Computed values

We ran r²SCAN on HSE06 geometries on a substitutional beryllium impurity at the silicon site adjacent to a substitutional phosphorus impurity at the silicon site in 4H-silicon carbide (space group P6_3mc, No. 186) (4H polytype, charge 0, spin 1/2, on the hexagonal site of Si and the quasi-cubic site of Si, about C1 symmetry, nucleus: Si with 4 C at 1.86 to 1.90 Å, 1.86 Å from the atom with the most spin, the 3rd highest in isotropic coupling's size of 3 such) (remark: the isotropic part lacks core polarization) and found that its isotropic hyperfine constant a(²⁹Si) is 24.1 MHz and its ²⁹Si dipolar hyperfine coupling T (A∥ = a_iso + 2T) is 0.44 MHz.
When the rupture of the Si–N linkage of Si(NH2)2(OH)–N(SiH3)2 (a molecular model of silicon nitride) by H3PO4 and H3O⁺ acting together in water (associative mechanism, 3 additional explicit waters, preformed etchant complex at 1 mol/L) is calculated with r²SCAN-D4/SMD//B3LYP-D4 (remark: this method missed its lab check), the Gibbs free energy of the fourth transition state (H transfer) relative to the separated reactants at 25 °C is -35.7 kJ/mol, the ΔG(INT4) vs. separated reactants (adduct, 25 °C) is -69.7 kJ/mol, the Gibbs free energy of the fifth transition state (Si–N bond cleavage) relative to the separated reactants at 25 °C is -56.0 kJ/mol and the ΔG of the product complex vs. separated reactants (25 °C) is -114.6 kJ/mol.